[r2SCAN meta-GGA] Ti3Fe2N2 (I4/mmm, #139): mass per unit volume = 6.16 g/cc, energy above the convex hull of competing phases = 136 meV/atom, cohesive energy = 5.79 eV/atom, density of states at the Fermi level = 0.60 per eV per atom
[r2SCAN meta-GGA] Nb3Fe8Zn (R3m, #160): largest site-resolved magnetic moment = 3.17 μB, volume magnetization μ_0M = 0.00 T, abs((N_↑ − N_↓)/(N_↑ + N_↓)) at E_F = 0.00 %, energy of the lowest non-ferromagnetic order relative to the ferromagnetic state = -48 meV per magnetic atom
[r2SCAN meta-GGA] ordered FeGa0.2Al0.8 (P4/mmm, #123): heat of formation = -0.22 eV/atom
[DFT (PBEsol)] Ti5Mn4 (I4/mmm) (remark: the magnetic order is undecided): net magnetic moment μ = 0.00 Bohr magnetons per atom
[r2SCAN meta-GGA] Ba2Ru2ZnSb4 (P4mm, #99): heat of formation = -0.62 eV/atom
[r2SCAN+U] Zn7FeScO10 (R3m, #160): heat of formation = -1.99 eV/atom
[DD-RSH-CAM] NdPO4 (P21/c, #14) (remark: 4f levels left out): calculated VBM–CBM gap = 9.41 eV
[r2SCAN meta-GGA] CaNi2Si2(102) surface (I4/mmm, #139), no spin: work function Φ = 3.48 eV